DFT results

r2SCAN+rVV10 gives the (0001) facet of RbTmS2 (space group R-3m, #166) (top layer half a layer of Rb, then S) (remark: The ionisation energy lies outside the usual range, so it may be wrong) an isotropic surface stress f (tensile positive) of 0.0 N/m.
HSE gives the (015) facet of CdZnSe2 (space group Pnma, #62) (top layer CdSe, then Se, from the bulk band edges) an ionization potential of 5.7 eV.
r2SCAN+rVV10 gives a substitutionally disordered alloy of Ga0.111In0.889Sb (space group F-43m, #216) a mean Ga–Sb NN distance of 2.68 angstrom and a mean In–Sb NN distance of 2.82 angstrom.
r2SCAN+rVV10 predicts that Mg2In2S5 (space group R3m, #160) has a theoretical single-layer band gap of 0.00 eV.
r²SCAN predicts that the (10-10) facet of LaYPd2As2 (space group P-3m1, #164) (top layer PdAs, then LaY) has a workfunction of 4.0 eV.
r2SCAN with HSE06 band edges gives Ca vacancy in Li2CaGeO4 (space group I-42m) an unpaired electron number in the q = -1 state of 1 and an unpaired electron number in the q = -2 state of 0.00.
r2SCAN with HSE06 band edges gives a Va_Mg center in MgCdSi2P4 (space group I-4, #82) a (1-/2-) double acceptor level above the valence band of 0.92 eV and a (1-/2-) double acceptor level below the conduction band of 1.19 eV.
r2SCAN+U gives the (100) surface of Sr2MnMoO6 (space group I4/m) (ending in half a plane of O over half a plane of O and Sr2MnMoO2, from the bulk band edges) a CBM depth below vacuum of 3.5 eV.
r2SCAN with HSE06 band edges predicts that interstitial H in CaSc2S4 (space group Pnma) (in the growth that favours it most) has a formation energy (EF = Eg/2) of 1.40 eV.
r²SCAN predicts that the (100) facet of D03 triiron silicide (top layer 2 Fe, then FeSi) has a workfunction of 4.2 eV.
r2SCAN+U predicts that the (11-20) surface of NiInGaF6 (space group P312) (ending in F over F) has a perpendicular relaxation of the outermost fluorine atoms away from the slab's central plane of -0.15 angstrom.
r2SCAN with HSE06 band edges predicts that a Cl_S center in chalcopyrite silver thioaluminate has a full width at half maximum of the emission band at 300 K for hole capture at charge 0 of 0.52 eV.
HSE gives a substitutionally disordered alloy of Ga0.733As0.267P (space group F-43m, #216) (remark: The cell didn't keep the structure that is given, since its atoms moved up to 0.9 Å from their sites and it was strained by 7%, so its values are those of a distorted form) a theoretical energy band gap of 0.7 eV.
r²SCAN gives the (101) facet of AgInSbS4 (space group Imma, #74) (top layer half a layer of Sb, then Ag) a workfunction of 5.3 eV.
r2SCAN with HSE06 band edges predicts that a Se_As center in distorted antiperovskite Ca3AsN (remark: further charges may be stable) has a (1+/0) donor level above the valence band of 1.69 eV and a (1+/0) donor level below the conduction band of 0.01 eV.
HSE predicts that the Ti_Zr-Ga_Zr complex in monoclinic zirconium(IV) oxide (remark: shallow levels aren't counted) has a q_min (most negative stable charge) of -3 e.
r2SCAN with HSE06 band edges gives a Fe_Sc center in scheelite-type scandium orthovanadate (space group I41/a, #88) (remark: further charges may be stable) a ZPL energy for hole capture by the -1 charge state of 2.74 eV, a reorganization energy for hole capture by the q = -1 defect of 0.46 eV, a mean phonon energy Eph for capture of a hole by the -1 charge state of 85 meV, a Huang–Rhys factor S (lower bound, hole capture, q = -1) of 5.5, a classical activation barrier to radiationless hole capture at a centre of charge -1 of 2.80 eV and a PL peak position for radiative hole capture by the -1 charge state of 2.28 eV.
r2SCAN+rVV10 with HSE06 band edges predicts that Se on Cl's site in Hg2PBrCl (space group C2/m) (in equilibrium with the phases into which the crystal would decompose) (remark: further charges may be stable) has a formation energy (EF = Eg/2) of 1.05 eV.
HSE gives a Sc_i center in Sc6TeO12 (space group R-3, #148) a (3+/1+) transition level above the valence band of 3.40 eV and a (3+/1+) transition level below the conduction band of 2.00 eV.
r²SCAN predicts that a neutral O vacancy in CaCTeO5 (space group Pbca) (site 8c at 0.16 0.5 0.42, O-rich) has a defect formation enthalpy ΔHf of 3.1 eV.
r²SCAN gives the (011) facet of ScVPt2Sn2 (space group Pmn21, #31) (top layer Sn, then ScPtSn, from the bulk band edges) a CBM depth below vacuum of 3.8 eV.
HSE gives the O_As-O_As complex in ZB gallium monoarsenide (remark: the host may rearrange around O_As–O_As(0); shallow levels aren't counted) a q_min (most negative stable charge) of 0 e.
r²SCAN predicts that the (001) surface of BaRhN (space group P42/mmc) (ending in half a plane of Ba over RhN) has a workfunction of 1.4 eV.
r²SCAN gives the (10-11) surface of CaNi2Si (space group P63/mmc) (ending in half a plane of Si over Ni) a surface energy of 1.7 J m-2.